At the PBEsol ΔSCF on r²SCAN+rVV10 geometries level, a surface Ta atom (bonded to 5 N, and to S of the adsorbate; 0.6 Å below the adsorbate-free surface's top heavy atom) beside intact adsorbed BuSH on adsorbate-free cubic-phase TaN(100) with structural distortion (coverage = 0.65/nm2) (remark: its lab check passed, but had no case like this; the thin slab distorts; the surface is metastable, as it has a lower form; the slab is probably too thin, so it may be 0.4 eV off; its calibration, in a metal, may not carry over) shows a Ta 4f7/2 binding energy (referenced to the Fermi level, calibrated to one measured line) of 23.67 eV.